DFT results

crystal, system, method, remark, binding energy (positive if bound) relative to interstitial F 8.6 Å into the In0.5Ga0.5As (Fermi level at the VBM of In0.5Ga0.5As) [eV], binding energy (positive if bound) relative to interstitial F 8.6 Å into the In0.5Ga0.5As (Fermi level at mid-gap of In0.5Ga0.5As) [eV], binding energy (positive if bound) relative to interstitial F 8.6 Å into the In0.5Ga0.5As (Fermi level at the CBM of In0.5Ga0.5As) [eV]
regular As-As bond with added F near the interface of Al2O3 on As-terminated In0.5Ga0.5As(001), "top interface Al₂O₃/In₀.₅Ga₀.₅As(001) with As termination, no. 1, 1.2 Å on the In₀.₅Ga₀.₅As side", r²SCAN, one site in one model; the passivant doesn't stay bonded at the defect; includes a wider rearrangement of the stack; not checked against measurements, 2.17, 2.17, 2.17